| Formula | Symmetry | Case | Theory | Remark | Result |
|---|---|---|---|---|---|
| monoclinic hafnium oxide | P2$_1$/c | complex formed by an Al-for-Hf substitution and a Cu interstitial, charge -1, spin 1/2, about C1 symmetry, nucleus: O with 1 Al at 1.89 Å, 1 Cu at 1.95 Å and 2 Hf at 2.12 to 2.16 Å, 1.95 Å from the atom with the most spin | PBEsol on HSE06 geometries | this charge is never the stable one | isotropic ¹⁷O hyperfine coupling a -20.6 MHz; axial ¹⁷O hyperfine coupling b (A∥ = a + 2b) -10.5 MHz; net spin on the atom (in its Voronoi cell) 0.066 electrons |
| zinc-blende ZnS | F-43m | Ti-for-Zn substitution, chemical potentials referenced to the elemental phases | rev-vdW-DF2 with HSE06 band edges | not checked against measurements | formation energy with Fermi level in mid gap 0.02 eV; most stable charge with Fermi level in mid gap 1 e |
| IrAl | Pm-3m | Y migration by the vacancy mechanism, on Ir's site, paired with a vacancy of Ir | r²SCAN | not checked against measurements; the ideal crystal is unstable in this method; an upper bound; activation energies built on it missed their lab check | migration barrier (in all three dimensions) 4.32 eV; top of the highest hop in which the guest moves (above the lowest guest-vacancy pair) 1.39 eV |
| aqueous reaction of OH⁻ and N(CH$_3$)$_4$⁺ with Si(NHSiH$_3$)(NH$_2$)$_2$-NH$_2$ (a model cluster for Si3N4) that breaks the Si–N bond | - | associative mechanism, 3 additional explicit waters, preformed etchant complex at 1 mol/L | PBE0-D3(BJ)/SMD//B3LYP-D4 | this method missed its lab check; in ωB97M-V/SMD it lies below a neighboring minimum, so is no barrier from that side | Gibbs energy of the second transition state relative to the separated reactants (H transfer, 25 °C) 27.5 kJ/mol; Gibbs energy of the third transition state relative to the separated reactants (Si-N breaks, 25 °C) 22.4 kJ/mol |
| Al$_3$Ni$_2$ | P-3m1 | Os diffusing by the vacancy mechanism, on the Ni sublattice, in a pair with one Ni vacancy | optB86b-vdW on r2SCAN geometries | the same calculation in r2SCAN missed its lab check | activation energy of diffusion at a fixed vacancy concentration 2.75 eV |
| zircon (ZrSiO$_4$) | - | complex formed by a N-for-O substitution and a missing O atom, charge 0, spin 1/2, about Cs symmetry, nucleus: Zr with 7 O at 2.06 to 2.24 Å, 3.76 Å from the atom with the most spin | HSE06 | this charge is never the stable one | net f spin on the atom (in its PAW sphere) 0.001 electrons |
| F on S's site in free-standing monolayer WS2 (2H) under 2% biaxial compression | - | - | HSE06 | such values missed their lab check | transition level above valence band (+1/0) 1.23 eV; transition level below conduction band (+1/0) 1.32 eV; transition level relative to the vacuum level (+1/0) -4.80 eV; transition level above valence band (0/-1) 2.18 eV; transition level below conduction band (0/-1) 0.37 eV; transition level relative to the vacuum level (0/-1) -3.86 eV |
| gas-phase insertion MoH2(EtCp)2 + SiH2 → MoH(EtCp)2(SiH3) | - | - | ωB97M-V//ωB97X-D3(BJ) | - | Eckart tunneling factor at the highest transition state (100 °C) 1; Eckart tunneling factor at the highest transition state (200 °C) 1; Eckart tunneling factor at the highest transition state (300 °C) 1; Eckart tunneling factor at the highest transition state (400 °C) 1 |
| Al$_7$N$_8$Sc | Cm | Au-for-Al substitution, alloy with ordered site occupancy, 2a crystallographic site with 4 adjacent nitrogen atoms, 1.91 Å away on average | HSE06 | a charge may not be stable; the carriers may be the host's own; a further charge may be stable | highest stable charge 4 e |
| bare iridium (111) substrate | - | band of the C-C stretch of CH2 bonded to C and Ir (one mode per cell) at the reacting site after the step Ru(EtCp)2 → C14H17Ru* + H* (Ru(EtCp)2 dissociates at a C-H bond of an ethyl's CH3), supercell cross-section 1.0 nm² | r2SCAN+rVV10 | the product may have lower forms | mean length of the stretching bonds 1.527 Å; Cartesian force constant between the bond's two atoms (along the bond) 15.8 eV/Å²; share of the named motion in the band 46 % |
| hydroxylated α-Al2O3(0001), with 15.3 bridging OH per nm² | - | surface O atom (bonded to 2 Al; accepting an H bond from F, accepting an H bond from O; level with the adsorbate-free surface's top heavy atom) beside reacted atomic F (turned into HF (with H from the slab, with no bond to the surface)), coverage 0.73 per nm² | r2SCAN ΔSCF on r2SCAN+rVV10 geometries | its lab check passed, but had no case like this; other products may be lower; about the mean of a spin-split line | initial-state part of the O 1s shift (relative to the substrate's own line) 1.82 eV |
| h-boron nitride | - | complex formed by a Mg-for-B substitution and a H interstitial, at the measured lattice, charge +1, spin 1/2, about C1 symmetry, nucleus: B with 3 N at 1.44 to 1.45 Å, 1.44 Å from the atom with the most spin | r2SCAN on HSE06 geometries | - | quadrupole coupling eQVzz/h of ¹¹B 3.69 MHz; net spin on the atom (in its Voronoi cell) 0.002 electrons |
| Mg/Ge co-doped zinc-blende AlN (8.33% Mg and 8.33% Ge, as fractions of cation sites) | - | cell and ions relaxed to zero stress, single Al$_{40}$Mg$_4$Ge$_4$N$_{48}$ SQS cell | PBEsol | not checked against measurements | lattice constant a 4.407 Å |
| gaseous IF4 | - | name: iodine tetrafluoride | G0W0@ωB97X-D3(BJ)//ωB97X-D3(BJ) | not checked against measurements | binding energy of occupied level 7 (counted from the highest, with levels of like energy grouped) 16.1 eV; binding energy of occupied level 8 (counted from the highest, with levels of like energy grouped) 16.6 eV; binding energy of occupied level 9 (counted from the highest, with levels of like energy grouped) 17.1 eV; binding energy of occupied level 10 (counted from the highest, with levels of like energy grouped) 17.8 eV; binding energy of occupied level 11 (counted from the highest, with levels of like energy grouped) 18.9 eV; binding energy of occupied level 12 (counted from the highest, with levels of like energy grouped) 24.8 eV |
| antiparallel bilayer of Sb2Te3 sliding from AbCaB CbAcB to AbCaB AcBaC stacking | - | registry given bottom first, anions in caps | rev-vdW-DF2 | not checked against measurements; sensitive to the choice of valence shells | energy of a shear domain wall (Frenkel-Kontorova model) 0.929 eV/nm; energy of a tensile domain wall (Frenkel-Kontorova model) 1.525 eV/nm; width of a tensile domain wall (Frenkel-Kontorova model) 5.04 nm |
| amorphous Ga2O3 | - | Ga atom (bonded to 4 O at 1.80 to 1.95 Å), defect-free, quenched sample 8 | LAK on r2SCAN geometries | such values missed their lab check; a learned potential made the glass | quadrupole coupling C_Q of ⁷¹Ga 24.6 MHz |